Calculated properties

[B1WC] Mg2SiGeP4 (I-4): calculated smallest direct gap = 2.089 eV
[DFT (PBEsol)] Hf3Ge3N8 (R-3m, No. 166), (11-20) in-plane biaxial strain of -3%: calculated smallest direct gap = 1.485 eV
[evGW0@r2SCAN] BaZrF6 (Fm-3m), on the lattice of SrZrF6: calculated smallest direct gap = 11.20 eV
[DD-RSH-CAM] PtRb2Se2 (Immm, No. 71), at the lattice parameters of Rb2PtS2: calculated smallest direct gap = 3.369 eV
[DD-r2SCANH] CdMg4S4Se (I-4m2), -4.5% biaxial strain in the (110) plane: calculated smallest direct gap = 4.549 eV
[DFT (PBEsol)] Sb2Te5 (Fdd2): calculated smallest direct gap = 0.701 eV
[r2SCAN+D3(BJ)-ATM] AuNa4HCl2 (P2/m, No. 10): calculated smallest direct gap = 2.550 eV
[evGW0@r2SCAN] Te2As2S (R-3m, No. 166), under 2 GPa pressure: calculated smallest direct gap = 0.683 eV